Formula; Symmetry; Method; Schottky barrier for electrons against GaN(10−10) by r2SCAN with HSE06's edges [eV]; Schottky barrier for holes against GaN(10−10) by r2SCAN with HSE06's edges [eV]
Ti2C; No. 62; r2SCAN with HSE06's edges; 0.82; 2.38